ZrCo$_{2}$Si$_{2}$ [I4/mmm], r2SCAN-relaxed structure / LAK + Boltzmann transport with a constant mean free path (remark: not checked against measurements) / orbital magnetoresistance with the field perpendicular to the current (three-axis average, field × mean free path = 100 T nm) 0.82 % / orbital magnetoresistance with the field perpendicular to the current (three-axis average, field × mean free path = 1000 T nm) 29 % / orbital Δρ$_{∥}$/ρ$_{0}$ averaged over three axes at Bℓ = 100 T·nm 0.32 % / orbital Δρ$_{∥}$/ρ$_{0}$ averaged over three axes at Bℓ = 1000 T·nm 9.3 %